tetragonal In4CuAg in #97, Mg_Ag, dopant: Mg, 12.5%
functional: r2SCAN meta-GGA
remark: doubtful
near-Fermi-level density of states (DOS, window half-width ≈ 0.4 eV): 0.394 states/eV per atom

LuTe3, sheet
functional: RPBE
remark: doubtful
near-Fermi-level density of states (DOS, window half-width ≈ 0.4 eV): 0.261 states/eV per atom

trigonal CrZrHfN3 in #156, Cr_Zr⁰, 24 atoms per supercell
functional: DFT (PBE)
near-Fermi-level density of states (DOS, window half-width ≈ 0.4 eV): 0.371 states/eV per atom
spin polarization around the Fermi energy: 1.99 %
total magnetization of the cell: 11.32 μ_B
highest spin magnetic moment among all atomic sites: 2.591 μ_B

LiGa3 in Pm-3m, Hf substituting for Li, 1 in 8
functional: DFT-LDA
near-Fermi-level density of states (DOS, window half-width ≈ 0.4 eV): 0.349 states/eV per atom